Computed values

According to LDA on r2SCAN+rVV10 geometries, a vacuum-separated Hf0.5Zr0.5O2 (001) slab containing 6 cation layers and constructed from the monoclinic structure (space group P21/c) (2×1 cell with Hf and Zr in alternating planes, unpassivated surfaces, 2 Lu replacing Hf and 1 O vacancy per 53-Å² cell, dopants in the outer cation layer at the side with the lower vacuum level before doping) (remark: not checked against measurements) has a solution energy (taking up bixbyite Lu2O3 and giving off monoclinic HfO2) of -0.241 eV per Lu and a change on doping in the vacuum-level step (face with the higher vacuum level before doping minus face with the lower vacuum level before doping) of 0.39 eV.
According to r2SCAN+rVV10, a slab model of the orthorhombic Pca21 ZrO2 (100) surface (free-standing, 6 cation layers) (polar axis along c, 1×2 supercell, clean surfaces, 2 Lu substituting for Zr in the second cation layer, 1 O vacancy, both per 51 Å² supercell) (remark: not checked against measurements; the doped film is only metastable) has a solution energy (taking up bixbyite Lu2O3 and giving off monoclinic ZrO2) of 0.481 eV per Lu and a change on doping in the vacuum-level step (face near the dopants minus far face) of -0.34 eV.